DFT results

Task: estimate the DFT-r2SCAN result for Pb4ZrSb3O13 [No. 160].
Answer: EFG Vzz (Zr) -0.18 ×10²¹ V/m², (Vxx − Vyy)/Vzz at the Zr site 0.00, Zr quadrupolar coupling magnitude 0.776 MHz, frequency of the uppermost Zr NQR line 0.233 MHz, EFG Vzz (Sb) -7.65 ×10²¹ V/m² and (Vxx − Vyy)/Vzz at the Sb site 0.25

Task: estimate the DFT-r2SCAN result for Ta3Ir [Pm-3n].
Answer: EFG Vzz (Ta) 14.0 ×10²¹ V/m², (Vxx − Vyy)/Vzz at the Ta site 0.00, Ta quadrupolar coupling magnitude 1072 MHz, frequency of the uppermost Ta NQR line 230 MHz and EFG Vzz (Ir) 0.00 ×10²¹ V/m²

Task: estimate the DFT-r2SCAN result for Y2RuAg [No. 123].
Answer: EFG Vzz (Ag) -2.07 ×10²¹ V/m² and (Vxx − Vyy)/Vzz at the Ag site 0.00

Q: What does r2SCAN+U give for PdCrF6 [R-3]?
A: The EFG Vzz (Cr) is -4.57 ×10²¹ V/m², the (Vxx − Vyy)/Vzz at the Cr site is 0.34, the Cr quadrupolar coupling magnitude is 16.6 MHz, the frequency of the uppermost Cr NQR line is 8.45 MHz, the EFG Vzz (F) is 18.1 ×10²¹ V/m² and the (Vxx − Vyy)/Vzz at the F site is 0.41.

Q: What does DFT-r2SCAN give for Hf2TiZn6 [No. 191]?
A: The EFG Vzz (Hf) is -32.0 ×10²¹ V/m², the (Vxx − Vyy)/Vzz at the Hf site is 0.01, the Hf quadrupolar coupling magnitude is 2609 MHz, the frequency of the uppermost Hf NQR line is 559 MHz, the EFG Vzz (Ti) is -5.24 ×10²¹ V/m² and the (Vxx − Vyy)/Vzz at the Ti site is 0.01.

Task: estimate the r2SCAN+rVV10 result for La2SnN [No. 66].
Answer: EFG Vzz (La) 23.3 ×10²¹ V/m², (Vxx − Vyy)/Vzz at the La site 0.65, La quadrupolar coupling magnitude 116 MHz, frequency of the uppermost La NQR line 23.7 MHz, EFG Vzz (Sn) -19.2 ×10²¹ V/m² and (Vxx − Vyy)/Vzz at the Sn site 0.64

Q: What does r2SCAN+U give for KNaUBr6 [No. 163]?
A: The EFG Vzz (K) is -0.078 ×10²¹ V/m², the (Vxx − Vyy)/Vzz at the K site is 0.00, the K quadrupolar coupling magnitude is 0.113 MHz, the frequency of the uppermost K NQR line is 0.057 MHz, the EFG Vzz (Na) is 0.073 ×10²¹ V/m² and the (Vxx − Vyy)/Vzz at the Na site is 0.00.

Q: What does DFT-r2SCAN give for Sr2CaPd8Pt [No. 166]?
A: The EFG Vzz (Sr) is 1.08 ×10²¹ V/m², the (Vxx − Vyy)/Vzz at the Sr site is 0.00, the Sr quadrupolar coupling magnitude is 7.97 MHz, the frequency of the uppermost Sr NQR line is 1.33 MHz, the EFG Vzz (Ca) is 3.01 ×10²¹ V/m² and the (Vxx − Vyy)/Vzz at the Ca site is 0.00.

Q: What does r2SCAN+rVV10 give for LiTlGe2Cl6 [C2/c]?
A: The EFG Vzz (Ge) is -9.36 ×10²¹ V/m², the (Vxx − Vyy)/Vzz at the Ge site is 0.10, the Ge quadrupolar coupling magnitude is 44.4 MHz and the frequency of the uppermost Ge NQR line is 7.39 MHz.

Q: What does DFT-r2SCAN give for YHfPd2 [No. 123]?
A: The EFG Vzz (Y) is -7.38 ×10²¹ V/m², the (Vxx − Vyy)/Vzz at the Y site is 0.00, the EFG Vzz (Hf) is 9.22 ×10²¹ V/m², the (Vxx − Vyy)/Vzz at the Hf site is 0.00, the Hf quadrupolar coupling magnitude is 752 MHz and the frequency of the uppermost Hf NQR line is 161 MHz.

Task: estimate the DFT-r2SCAN result for La3Co3Ga [No. 63].
Answer: EFG Vzz (Ga) -5.93 ×10²¹ V/m², (Vxx − Vyy)/Vzz at the Ga site 0.78, Ga quadrupolar coupling magnitude 24.5 MHz and frequency of the uppermost Ga NQR line 13.4 MHz

Q: What does DFT-r2SCAN give for Ta5Cr4Mn [No. 123]?
A: The EFG Vzz (Mn) is -1.37 ×10²¹ V/m², the (Vxx − Vyy)/Vzz at the Mn site is 0.00, the Mn quadrupolar coupling magnitude is 11.0 MHz and the frequency of the uppermost Mn NQR line is 3.29 MHz.

Q: What does r2SCAN+rVV10 give for PbVO3Cl [Pnma]?
A: The EFG Vzz (Cl) is -3.80 ×10²¹ V/m², the (Vxx − Vyy)/Vzz at the Cl site is 0.74, the Cl quadrupolar coupling magnitude is 7.52 MHz and the frequency of the uppermost Cl NQR line is 4.09 MHz.

Q: What does DFT-r2SCAN give for BaCu2S2 [No. 62]?
A: The EFG Vzz (Ba) is -6.50 ×10²¹ V/m², the (Vxx − Vyy)/Vzz at the Ba site is 0.15, the Ba quadrupolar coupling magnitude is 37.1 MHz and the frequency of the uppermost Ba NQR line is 18.6 MHz.

Q: What does r2SCAN+U give for WP4O12 [No. 12]?
A: The EFG Vzz (W) is 24.6 ×10²¹ V/m² and the (Vxx − Vyy)/Vzz at the W site is 0.57.

Q: What does DFT-r2SCAN give for Ba3In2Sn3 [No. 63]?
A: The EFG Vzz (In) is 2.71 ×10²¹ V/m², the (Vxx − Vyy)/Vzz at the In site is 0.75, the In quadrupolar coupling magnitude is 50.6 MHz and the frequency of the uppermost In NQR line is 8.03 MHz.

Task: estimate the DFT-r2SCAN result for TaPd4In [No. 12].
Answer: EFG Vzz (Ta) -4.99 ×10²¹ V/m², (Vxx − Vyy)/Vzz at the Ta site 0.77, Ta quadrupolar coupling magnitude 382 MHz, frequency of the uppermost Ta NQR line 76.7 MHz, EFG Vzz (In) 5.86 ×10²¹ V/m² and (Vxx − Vyy)/Vzz at the In site 0.27

Q: What does r2SCAN+rVV10 give for La6AsSe2S3 [C2/m]?
A: The EFG Vzz (As) is 0.74 ×10²¹ V/m², the (Vxx − Vyy)/Vzz at the As site is 0.71, the As quadrupolar coupling magnitude is 5.57 MHz, the frequency of the uppermost As NQR line is 3.01 MHz, the EFG Vzz (Se) is -0.68 ×10²¹ V/m² and the (Vxx − Vyy)/Vzz at the Se site is 0.75.

Task: estimate the r2SCAN+rVV10 result for C18H17Cl2NO5 [P1].
Answer: EFG Vzz (N) -2.45 ×10²¹ V/m², (Vxx − Vyy)/Vzz at the N site 0.06, N quadrupolar coupling magnitude 1.21 MHz and frequency of the uppermost N NQR line 0.925 MHz

Q: What does r2SCAN+rVV10 give for LiTlThSe3 [No. 63]?
A: The EFG Vzz (Li) is -0.065 ×10²¹ V/m², the (Vxx − Vyy)/Vzz at the Li site is 0.40, the Li quadrupolar coupling magnitude is 0.063 MHz, the frequency of the uppermost Li NQR line is 0.032 MHz, the EFG Vzz (Tl) is 4.52 ×10²¹ V/m² and the (Vxx − Vyy)/Vzz at the Tl site is 0.04.

Q: What does r2SCAN+rVV10 give for C24H18N6O2 [P-1]?
A: The EFG Vzz (O) is -15.2 ×10²¹ V/m², the (Vxx − Vyy)/Vzz at the O site is 0.25, the O quadrupolar coupling magnitude is 9.38 MHz and the frequency of the uppermost O NQR line is 2.78 MHz.

Q: What does r2SCAN+rVV10 give for C16H18ClNO2S [No. 2]?
A: The EFG Vzz (N) is -7.35 ×10²¹ V/m², the (Vxx − Vyy)/Vzz at the N site is 0.31, the N quadrupolar coupling magnitude is 3.63 MHz, the frequency of the uppermost N NQR line is 3.00 MHz, the EFG Vzz (S) is -18.1 ×10²¹ V/m² and the (Vxx − Vyy)/Vzz at the S site is 0.24.

Task: estimate the r2SCAN+rVV10 result for C26H36CoN2O14 [No. 2].
Answer: EFG Vzz (N) -8.26 ×10²¹ V/m², (Vxx − Vyy)/Vzz at the N site 0.17, N quadrupolar coupling magnitude 4.08 MHz, frequency of the uppermost N NQR line 3.23 MHz, EFG Vzz (Co) -11.2 ×10²¹ V/m² and (Vxx − Vyy)/Vzz at the Co site 0.45

Q: What does r2SCAN+rVV10 give for cubic potassium hexabromostannate [No. 225]?
A: The EFG Vzz (K) is 0.00 ×10²¹ V/m², the EFG Vzz (Sn) is 0.00 ×10²¹ V/m², the EFG Vzz (Br) is 34.7 ×10²¹ V/m², the (Vxx − Vyy)/Vzz at the Br site is 0.00, the Br quadrupolar coupling magnitude is 259 MHz and the frequency of the uppermost Br NQR line is 129 MHz.